{"compound": "Pt2Ni5Cr", "space_group": "Pbam", "method": "r2SCAN meta-GGA", "N_3d(EF) of Cr in states/(eV·Cr atom)": 1.18, "N_3d(EF) of Ni in states/(eV·Ni atom)": 1.17, "N_5d(EF) of Pt in states/(eV·Pt atom)": 0.50}
{"compound": "1L-HfSeS/1L-PdSe2", "method": "r2SCAN+rVV10", "interface dipole energy [eV]": 0.035}
{"compound": "Ga3Sm5", "space_group": "P4/ncc", "method": "r2SCAN meta-GGA", "E_form [eV atom⁻¹]": -0.6}
{"compound": "rhombohedral AlLaO3", "system": "N–vacancy defect pair (N_O–Va_Al)", "method": "HSE06 hybrid DFT", "remark": "N_O–v_Al(+5) may not be converged; the host may rearrange around N_O–v_Al(+4)", "charge-state transition level (+5/+4) referenced to the VBM [eV]": 0.59, "charge-state transition level (+5/+4) under the CBM [eV]": 4.87}
{"compound": "amorphous Ge5Te59Se36", "method": "r2SCAN meta-GGA", "low-frequency dielectric constant": 19.043}
{"compound": "C11H9ClO4", "space_group": "P21", "method": "r2SCAN+rVV10 shifted to the HSE06 gap", "νd": 5.5}
{"compound": "TiRuIrPt", "space_group": "Pmmm", "system": "193Ir Mössbauer spectrum", "method": "r2SCAN meta-GGA", "nuclear quadrupole splitting of Ir [mm/s]": -0.71, "main component Vzz of the EFG tensor at Ir [×10²¹ V/m²]": -4.44, "EFG asymmetry parameter η at the Ir site": 0.45}
{"compound": "Sr3BO3As", "space_group": "P63/mmc", "system": "electrons as charge carriers", "method": "HSE06 + spin-orbit coupling", "thermopower at 300 K for a doping level of 1e+21 cm⁻³ [uV/K]": -45}